Relaxed structures from a DFT study of the reaction O-H* + Cr(acac)3 → O-Cr(acac)2* + Hacac (first ligand exchange) on α-cristobalite SiO2(101) with 4.9 single silanols per nm²

They can include metastable forms and reference structures, such as a clean host or a free molecule. Learned potentials proposed many of the starting structures, and made any amorphous part.

A slab (C15CrH37O70Si32, net moment 3 μB), relaxed in r2SCAN+rVV10 with the first 40 atoms held:
155
Lattice="12.8567 0 0 -2.0524 12.6918 0 0 0 27.5" pbc="T T F"
H 7.08 2.814 6
H 3.353 5.987 6
H -0.375 9.16 6
H 8.755 12.333 6
H 1.73 0.184 6.474
H 10.859 3.357 6.474
H 7.132 6.53 6.474
H 3.405 9.703 6.474
O 5.86 1.102 7.332
O 2.133 4.275 7.332
O 11.262 7.448 7.332
O 7.535 10.621 7.332
Si 6.589 2.542 7.355
Si 2.862 5.715 7.355
Si -0.866 8.888 7.355
Si 8.264 12.061 7.355
Si 2.254 0.294 7.843
O 9.266 0.518 7.774
Si 11.383 3.467 7.843
O 5.539 3.691 7.774
Si 7.656 6.64 7.843
O 1.812 6.864 7.774
Si 3.929 9.813 7.843
O 10.942 10.037 7.774
O 0 2.816 7.898
O 9.129 5.989 7.898
O 5.402 9.162 7.898
O 1.675 12.335 7.898
Si 5.232 0.017 8.345
O 2.383 1.84 8.29
Si 1.505 3.19 8.345
O 11.512 5.013 8.29
Si 10.634 6.363 8.345
O 7.785 8.186 8.29
Si 6.907 9.536 8.345
O 4.058 11.358 8.29
O 7.806 2.577 8.414
O 4.078 5.75 8.414
O 0.351 8.923 8.414
O 9.48 12.096 8.414
Si 9.107 1.719 8.849
Si 10.777 11.239 8.848
O 10.408 2.676 8.864
Si 5.376 4.892 8.856
O 6.681 5.845 8.865
Si 1.649 8.066 8.85
O 2.954 9.018 8.866
O -0.773 12.19 8.865
O 5.25 0.641 9.835
O 1.561 3.848 9.814
O 10.644 6.986 9.835
O 6.939 10.163 9.83
O 8.928 1.132 10.342
O 1.443 7.493 10.347
O 10.55 10.676 10.342
O 5.172 4.328 10.359
O 0.161 2.105 11.162
Si 0.906 3.542 11.248
Si 4.646 0.353 11.303
O 9.232 5.319 11.293
Si 10.02 6.735 11.301
O 5.542 8.462 11.267
Si 6.32 9.886 11.289
O 1.843 11.613 11.278
O -0.146 4.709 11.611
O 3.601 1.524 11.689
O 9.02 7.941 11.68
O 5.28 11.061 11.661
Si -1.745 10.85 11.849
Si 9.444 1.326 11.863
Si 5.671 4.485 11.893
Si 1.956 7.644 11.871
O 3.439 7.036 12.044
O -0.28 10.196 11.962
O 10.93 0.732 12.069
O 7.145 3.856 12.079
Si 12.475 1.1 12.317
O 9.535 2.886 12.265
O 5.786 6.034 12.338
O 2.066 9.19 12.337
O -1.6 12.409 12.264
O 5.842 0.4 12.39
O 2.062 3.552 12.377
Si 8.679 4.251 12.384
O 11.21 6.725 12.397
Si 4.973 7.425 12.377
O 7.491 9.913 12.397
Si 1.235 10.581 12.376
O 8.434 0.508 12.819
Si 3.364 2.684 12.791
O 4.647 3.67 12.849
Si -0.344 5.84 12.756
O 0.942 6.821 12.828
Si 8.827 9.094 12.809
O 10.099 10.088 12.849
Si 5.096 12.212 12.783
O -0.176 1.848 13.758
O 1.311 11.295 13.818
O 8.783 4.869 13.882
O 5.21 8.045 13.865
H 5.034 8.98 14.029
H 0.734 1.846 14.091
O 2.965 2.062 14.239
H 6.306 2.122 14.195
H -0.45 4.177 14.233
O -0.642 5.121 14.185
H 9.659 5.122 14.196
O 4.885 11.473 14.205
O 8.673 8.48 14.299
H 7.865 7.983 14.463
H 3.367 1.258 14.592
H 2.323 8.393 14.57
H 1.733 10.886 14.602
H -0.948 12.237 14.821
H 4.406 11.985 14.889
H 7.771 1.679 15.053
C 6.827 2.225 15.148
H 7.049 3.275 15.324
C 2.526 8.144 15.61
H 3.143 7.251 15.66
H 10.681 11.607 15.944
C -1.3 12.246 15.855
O 5.596 0.42 16.037
H 0.474 0.582 16.099
H 1.555 7.947 16.076
O 2.566 10.447 16.084
C 6.022 1.618 16.247
C 3.144 9.315 16.297
O 0.902 12.493 16.618
C -0.175 11.815 16.737
H 4.722 8.18 17.137
C 4.262 9.157 17.108
C 5.79 2.345 17.411
H 6.171 3.355 17.445
Cr 2.628 11.955 17.353
H -1.321 10.263 17.628
C -0.355 10.746 17.622
C 4.879 10.201 17.818
H 6.969 10.517 17.873
O 4.398 11.367 17.96
C 5.115 1.866 18.54
H 6.491 8.921 18.473
C 6.218 9.973 18.452
C 0.598 10.313 18.548
O 1.784 10.768 18.644
O 4.638 0.695 18.663
H 0.939 8.403 19.411
H -0.774 8.888 19.424
C 0.249 9.24 19.536
H 6.223 10.387 19.46
H 5.37 3.74 19.589
C 4.918 2.761 19.727
H 3.848 2.876 19.909
H 0.396 9.624 20.546
H 5.342 2.281 20.61

A slab (H16O64Si32), relaxed in r2SCAN+rVV10 with the first 40 atoms held:
112
Lattice="12.8567 0 0 -2.0524 12.6918 0 0 0 27.5" pbc="T T F"
H 7.08 2.814 6
H 3.353 5.987 6
H -0.375 9.16 6
H 8.755 12.333 6
H 1.73 0.184 6.474
H 10.859 3.357 6.474
H 7.132 6.53 6.474
H 3.405 9.703 6.474
O 5.86 1.102 7.332
O 2.133 4.275 7.332
O 11.262 7.448 7.332
O 7.535 10.621 7.332
Si 6.589 2.542 7.355
Si 2.862 5.715 7.355
Si -0.866 8.888 7.355
Si 8.264 12.061 7.355
Si 2.254 0.294 7.843
O 9.266 0.518 7.774
Si 11.383 3.467 7.843
O 5.539 3.691 7.774
Si 7.656 6.64 7.843
O 1.812 6.864 7.774
Si 3.929 9.813 7.843
O 10.942 10.037 7.774
O 0 2.816 7.898
O 9.129 5.989 7.898
O 5.402 9.162 7.898
O 1.675 12.335 7.898
Si 5.232 0.017 8.345
O 2.383 1.84 8.29
Si 1.505 3.19 8.345
O 11.512 5.013 8.29
Si 10.634 6.363 8.345
O 7.785 8.186 8.29
Si 6.907 9.536 8.345
O 4.058 11.358 8.29
O 7.806 2.577 8.414
O 4.078 5.75 8.414
O 0.351 8.923 8.414
O 9.48 12.096 8.414
Si 10.778 11.239 8.846
Si 9.107 1.719 8.853
O 10.408 2.675 8.863
Si 5.377 4.893 8.856
O 6.68 5.847 8.864
Si 1.648 8.065 8.852
O 2.952 9.019 8.865
O -0.772 12.19 8.865
O 5.263 0.629 9.839
O 1.544 3.842 9.818
O 10.639 7.002 9.827
O 6.945 10.16 9.83
O 8.93 1.137 10.35
O 10.564 10.669 10.339
O 5.176 4.331 10.358
O 1.427 7.506 10.352
O 0.121 2.144 11.207
Si 4.63 0.397 11.299
Si 0.878 3.575 11.256
O 9.209 5.354 11.282
Si 9.995 6.769 11.288
O 5.467 8.531 11.275
Si 6.294 9.924 11.281
O 1.801 11.667 11.323
O 3.604 1.599 11.625
O -0.158 4.759 11.602
O 8.993 7.982 11.644
O 5.296 11.156 11.599
Si 9.43 1.36 11.876
Si 5.67 4.527 11.891
Si 1.933 7.661 11.881
Si 11.077 10.867 11.858
O 3.41 7.044 12.042
O -0.317 10.204 12.036
O 10.906 0.748 12.107
O 7.138 3.897 12.095
O 9.534 2.925 12.239
O -1.617 12.429 12.245
O 5.779 6.087 12.295
O 2.044 9.217 12.327
O 5.791 0.419 12.426
Si 12.453 1.115 12.351
O 2.038 3.593 12.383
Si 8.675 4.288 12.387
O 11.184 6.775 12.383
Si 4.936 7.459 12.376
O 7.441 9.923 12.414
Si 1.208 10.595 12.373
O 8.395 0.575 12.839
Si 3.359 2.739 12.752
O 4.627 3.732 12.844
Si -0.38 5.882 12.752
O 0.908 6.86 12.842
Si 8.789 9.106 12.802
O 10.045 10.123 12.843
Si 5.083 12.263 12.758
O -0.183 1.813 13.809
O 1.367 11.311 13.843
O 8.805 4.907 13.877
O 5.153 8.059 13.87
H 5.028 9.002 14.023
H 0.725 1.8 14.142
O 3.001 2.018 14.172
H 9.69 5.094 14.212
O -0.719 5.162 14.169
O 4.882 11.463 14.164
H 3.385 1.148 14.32
H -0.445 4.245 14.28
O 8.68 8.464 14.278
H 7.933 7.887 14.46
H 0.981 10.837 14.584
H 4.091 11.674 14.664

A slab (C10CrH29O68Si32, net moment 3 μB), relaxed in r2SCAN+rVV10 with the first 40 atoms held:
140
Lattice="12.8567 0 0 -2.0524 12.6918 0 0 0 27.5" pbc="T T F"
H 7.08 2.814 6
H 3.353 5.987 6
H -0.375 9.16 6
H 8.755 12.333 6
H 1.73 0.184 6.474
H 10.859 3.357 6.474
H 7.132 6.53 6.474
H 3.405 9.703 6.474
O 5.86 1.102 7.332
O 2.133 4.275 7.332
O 11.262 7.448 7.332
O 7.535 10.621 7.332
Si 6.589 2.542 7.355
Si 2.862 5.715 7.355
Si -0.866 8.888 7.355
Si 8.264 12.061 7.355
Si 2.254 0.294 7.843
O 9.266 0.518 7.774
Si 11.383 3.467 7.843
O 5.539 3.691 7.774
Si 7.656 6.64 7.843
O 1.812 6.864 7.774
Si 3.929 9.813 7.843
O 10.942 10.037 7.774
O 0 2.816 7.898
O 9.129 5.989 7.898
O 5.402 9.162 7.898
O 1.675 12.335 7.898
Si 5.232 0.017 8.345
O 2.383 1.84 8.29
Si 1.505 3.19 8.345
O 11.512 5.013 8.29
Si 10.634 6.363 8.345
O 7.785 8.186 8.29
Si 6.907 9.536 8.345
O 4.058 11.358 8.29
O 7.806 2.577 8.414
O 4.078 5.75 8.414
O 0.351 8.923 8.414
O 9.48 12.096 8.414
Si 9.106 1.718 8.854
O 10.407 2.676 8.864
Si 5.377 4.893 8.854
O 6.68 5.848 8.864
Si 1.648 8.064 8.852
O 2.954 9.016 8.865
Si 10.782 11.24 8.851
O -0.775 12.196 8.864
O 5.229 0.665 9.821
O 1.553 3.854 9.807
O 10.641 6.993 9.833
O 6.924 10.167 9.829
O 1.426 7.485 10.343
O 8.936 1.133 10.354
O 5.185 4.33 10.357
O 10.604 10.674 10.354
O 0.101 2.167 11.184
Si 0.871 3.593 11.234
Si 4.596 0.418 11.283
O 9.185 5.369 11.295
Si 9.991 6.773 11.292
O 5.458 8.547 11.294
Si 6.275 9.947 11.285
O 1.807 11.67 11.287
O 3.564 1.61 11.642
O -0.171 4.784 11.551
O 9.003 8.001 11.639
O 5.279 11.171 11.624
Si 9.428 1.36 11.882
Si 5.663 4.53 11.891
Si 1.933 7.67 11.869
Si -1.738 10.887 11.876
O 3.405 7.03 12.044
O 10.908 0.765 12.137
O 7.129 3.901 12.126
O -0.28 10.252 12.113
O 9.527 2.93 12.234
Si 12.461 1.143 12.341
O 5.786 6.093 12.288
O 2.077 9.223 12.27
O -1.618 12.456 12.254
O 5.803 0.498 12.359
O 2.02 3.625 12.367
Si 8.669 4.29 12.393
O 11.168 6.763 12.407
Si 4.927 7.456 12.375
O 7.447 9.956 12.398
Si 1.271 10.624 12.421
Si -0.372 5.878 12.728
Si 3.331 2.762 12.761
O 4.614 3.747 12.843
O 0.899 6.872 12.832
Si 8.792 9.14 12.777
O 10.057 10.142 12.845
Si 5.047 12.31 12.756
O 8.402 0.572 12.858
O -0.149 1.865 13.787
O 8.835 4.893 13.892
O 5.155 8.04 13.878
O 1.562 11.275 13.852
H 4.939 8.964 14.044
O -0.679 5.098 14.127
H 0.743 1.755 14.155
O 2.944 2.127 14.2
H -0.413 4.169 14.163
H 9.74 5.04 14.193
O 4.736 11.608 14.195
O 8.645 8.491 14.258
H 7.867 7.939 14.395
H 3.784 11.619 14.374
H 3.477 1.414 14.596
H 10.985 7.557 14.904
H 9.343 12.533 15.041
O 0.207 9.564 15.485
Cr 0.934 11.33 15.611
O -0.756 12.162 15.641
O 4.102 0.254 15.809
H -0.398 7.193 15.825
C 11.551 7.789 15.811
C -0.985 9.245 15.805
C -1.859 11.548 15.927
C 9.79 12.424 16.033
H 6.188 1.815 16.051
H 4.735 2.796 16.098
C 10.864 10.177 16.086
H 9.877 9.791 16.295
H 12.116 0.727 16.377
C 5.321 2.069 16.667
H 10.906 7.535 16.652
H 9.043 11.979 16.688
C 4.505 0.837 16.883
H 5.652 2.516 17.6
O 0.975 11.112 17.552
C 4.231 0.37 18.166
C 1.469 11.884 18.436
H 4.613 0.935 19.002
C 1.268 11.439 19.852
H 1.759 10.474 19.994
H 0.203 11.281 20.028
H 1.66 12.153 20.572
